{"compound": "Ba₃AgAu₃In₂", "space_group": "Cm, no. 8", "method": "PET-MAD-S 1.6 (machine-learned potential)", "speed of sound (shear waves, polycrystal) [km s⁻¹]": 1.393, "Debye temperature (elastic) [K]": 150.5}
{"compound": "CsPbI₂Cl", "space_group": "Pmn2₁, no. 31", "method": "PET-MAD-S 1.6 (machine-learned potential)", "speed of sound (shear waves, polycrystal) [km s⁻¹]": 1.196, "Debye temperature (elastic) [K]": 114.3}
{"compound": "Y₃ScAl₄O₁₂", "space_group": "Pm, no. 6", "method": "r²SCAN", "speed of sound (shear waves, polycrystal) [km s⁻¹]": 4.951, "Debye temperature (elastic) [K]": 760.7}
{"compound": "SrCaPd₂CuGe₃", "space_group": "P1, no. 1", "method": "PET-OMat-S (machine-learned potential)", "speed of sound (shear waves, polycrystal) [km s⁻¹]": 2.038, "Debye temperature (elastic) [K]": 247.8}